We ran r²SCAN+rVV10 on the reaction O-H* + Ti(OEt)4 → O-Ti(OEt)3* + EtOH (first ligand exchange) on α-cristobalite SiO2(101) surface with 4.9 single silanol groups/nm² (computational cell spanning 1.63 nm^2) and found that its length of the newly formed Ti–O bond in the product is 1.83 Å.

We ran r²SCAN+rVV10 on a freestanding nanosheet of polar Pmn2_1-phase HfO2 with (100) faces and 8 cation layers (indexed with a = 3.4 Å, b = 5.1 Å, c = 3.8 Å, coverage of 3 H2O per 39 Å² on each surface) (remark: not checked against measurements; sensitive to the arrangement of H; the k-mesh can miss a band edge) and found that its ionization energy averaged over both surfaces is 6.08 eV, its electron affinity referenced to the mean vacuum level of the two surfaces is 1.57 eV and its calculated bandgap (counting any surface states) is 4.5 eV.

When an O atom (bonded to 3 Ga; 2.29 Å from the defect) at an O vacancy (charge +2; the missing O was bonded to 3 Ga; nearest metals Ga at 2.4 Å, Ga at 2.5 Å, Ga at 2.7 Å, Ga at 3.1 Å and Ga at 3.7 Å) in amorphous Ga2O3 is calculated with LAK on r²SCAN geometries (remark: such values missed their lab check; a learned potential made the glass; includes a lasting rearrangement of the glass), the electric quadrupole coupling constant C_Q of the O-17 nucleus is 5.11 MHz.

We ran r²SCAN+rVV10 on the band of the symmetric As-H stretch of AsH2 bonded to Ge (mixed with the Si-H stretch of SiH bonded to three Si; one mode per cell) at the reacting site after the step AsH3(g) → AsH2* + H* (at two bonded surface atoms (bare Ge and bare Ge)) on H/Si(110) (H-capped everywhere but the reacting site) (slab model with a cell area of 1.3 nm²) (remark: not checked against measurements; the product may have lower forms) and found that its absolute IR intensity A per cell (E-field perpendicular to the surface) is 6.8 km/mol.

When cleavage along a (0001) plane doped with Ir at Ru sites in ruthenium metal (space group P6_3/mmc) (Ir coverage 3.95 atoms nm⁻² or 1 per 4 primitive 1×1 cells, no net cell charge, cleavage through a 2.13 Å interlayer gap) is calculated with r2SCAN meta-GGA, the normal traction Tn at rigid opening δ = 2.2 Å is 7.07 GPa.

When a Cu monomer at a close-packed step on Pt(100) is calculated with transition-state theory on RPBE with r²SCAN+rVV10's prefactor (remark: the same calculation in r2SCAN+rVV10 missed its lab check on barriers; the prefactor is assumed, and may be tenfold off), the step-down rate per path via exchange with a step-edge atom at 25 °C is 2.3e-05 s⁻¹, the step-down rate per path via exchange with a step-edge atom at 100 °C is 0.068 s⁻¹, the step-down rate per path via exchange with a step-edge atom at 250 °C is 600 s⁻¹ and the step-down rate per path via exchange with a step-edge atom at 400 °C is 92000 s⁻¹.

When an unsupported (010) thin film of brookite-phase TiO2 with 6 cation layers (indexed with a = 9.2 Å, b = 5.4 Å, c = 5.1 Å, coverage of 2 H2O per 47 Å² on each surface) is calculated with r²SCAN+rVV10 (remark: not checked against measurements), the average cation Bader charge in cation layer 1 from the surface (averaged over both surfaces) is 2.31 e, the average cation Bader charge in cation layer 2 from the surface (averaged over both surfaces) is 2.34 e and the average cation Bader charge in cation layer 3 from the surface (averaged over both surfaces) is 2.35 e.

When an F atom (bonded to Ga of the surface) of the adsorbed product of the step WF6 → WF5* + F* on bare GaN(10-10) (coverage 1.01 per nm²) is calculated with HSE06 ΔSCF on r²SCAN+rVV10 geometries (remark: its lab check passed, but had no case like this; the product may have lower forms), the F 1s binding energy (referenced to the vacuum level of the adsorbate-free surface, calibrated to one measured line) is 688.69 eV.

When Al(dmap)Cl2 adsorbed on Al-terminated NiAl(100) (dmap: 1-dimethylamino-2-propoxide) is calculated with detailed balance with unit sticking on RPBE//rev-vdW-DF2 (remark: the same calculation in rev-vdW-DF2 missed its lab check on binding energies), the base-10 logarithm of the desorption rate constant in s⁻¹ at 200 °C is 8.5, the base-10 logarithm of the desorption rate constant in s⁻¹ at 300 °C is 10.2 and the base-10 logarithm of the desorption rate constant in s⁻¹ at 400 °C is 11.4.

We ran RPBE//rev-vdW-DF2 on the decomposition of surface-bound CH3CH2I to surface-bound CH2CH2I and H on Ir(111) with 7.8 coadsorbed Cl atoms per nm² (periodic surface cell of 1.03 square nanometres) (remark: not checked against measurements; the search may have missed a lower arrangement of the layer) and found that its energy of reaction with all species adsorbed separately is 1.15 eV.

We ran HSE06 ΔSCF on r²SCAN geometries on Mg on Al's site next to Si on Al's site in wurtzite AlN (space group P63mc) (charge 0, atom: N with 1 Si at 1.73 Å, 2 Al at 1.89 to 1.91 Å and 1 Mg at 2.07 Å, 1.7 Å from the defect) (remark: such values missed their lab check) and found that its N 1s core-level shift (CLS) referenced to the ideal bulk crystal is 0.16 eV.

We ran r²SCAN on r²SCAN+rVV10 geometries on a Cl atom (bonded to Nb; Cl-Nb 2.44 Å) of intact adsorbed NbCl5 on bare α-Al2O3(0001) (coverage 0.73 per nm²) (remark: at best metastable, as a reacted form is lower; less sure, as electrons probably drifted into a level that the hole pulls down) and found that its Bader atomic charge q(Cl) in the core-hole final state, hole charge counted is 0.08 e and its core-hole-induced increase in the adsorbate's Bader electron count (overestimates CT) is 0.30.